{"compound": "CrRh3", "space_group": "Pm-3m", "system": "(001)-plane biaxial strain: +2%", "method": "mBEEF", "remark": "doubtful", "energy relative to the unstrained cell [meV/atom]": 10.57, "mean in-plane stress, positive in tension [GPa]": 6.654}
{"compound": "W4Cr9", "space_group": "R-3m", "system": "(0001)-plane biaxial strain: -2.4%", "method": "MACE-MPA-0 (machine-learned potential)", "energy relative to the unstrained cell [meV/atom]": 18.55, "mean in-plane stress, positive in tension [GPa]": -9.960}
{"compound": "Sr2TeSeV4O16", "space_group": "C2/m", "system": "+0.5% uniaxial strain along [100]", "method": "r2SCAN", "energy relative to the unstrained cell [meV/atom]": -0.002, "uniaxial stress, positive in tension [GPa]": 0.292}
{"compound": "B31 RhGe", "system": "+2.25% shear deformation between [010] and [001]", "method": "PET-MAD-S 1.6 (machine-learned potential)", "energy relative to the unstrained cell [meV/atom]": 1.540, "shear stress [GPa]": 1.492}